When La₂ScGaO₆ (P2₁/c) is calculated with r2SCAN, the 4s orbital population per Ga atom (occupied states) is 0.5, the centre of gravity of the occupied Ga 4s states with respect to the top of the valence band is -5.41 eV, the 4p orbital population per Ga atom (occupied states) is 0.7, the centre of gravity of the occupied Ga 4p states with respect to the top of the valence band is -3.33 eV, the 2p orbital population per O atom (occupied states) is 4.9 and the centre of gravity of the occupied O 2p states with respect to the top of the valence band is -1.71 eV.
We ran r2SCAN on PdAu (P2/m) and found that its 4d orbital population per Pd atom (occupied states) is 9.4, its band center ε_4d − E_F of occupied Pd states is -1.99 eV, its 5d orbital population per Au atom (occupied states) is 9.7 and its band center ε_5d − E_F of occupied Au states is -3.87 eV.
When Zr₅In₃Se (P6₃/mcm) is calculated with r2SCAN, the 4p orbital population per Se atom (occupied states) is 4.3 and the band center ε_4p − E_F of occupied Se states is -5.33 eV.
When Rb₂BaCdBr₆ (P2₁/c) is calculated with r2SCAN+rVV10, the 4p orbital population per Rb atom (occupied states) is 6.0, the centre of gravity of the occupied Rb 4p states with respect to the top of the valence band is -8.79 eV, the 5p orbital population per Ba atom (occupied states) is 6.0, the centre of gravity of the occupied Ba 5p states with respect to the top of the valence band is -10.90 eV, the 4d orbital population per Cd atom (occupied states) is 10 and the centre of gravity of the occupied Cd 4d states with respect to the top of the valence band is -6.66 eV.